When the RuCl4 + CH3 → RuCl3 + CH3Cl TS (abstraction, gas phase) (doublet path) is calculated with ωB97X-D3(BJ), the sum of atomic spin populations over the first reactant is 1.03.
When the reactant complex of the gas-phase abstraction Ni(tmeda)Cl2 + NH2 → Ni(CH3N(CH3)CH2CHN(CH3)CH3)Cl2 + NH3 (doublet; tmeda: tetramethylethylenediamine) is calculated with ωB97X-D3(BJ) (remark: spin-contaminated), the sum of atomic spin populations over the first reactant is 1.62.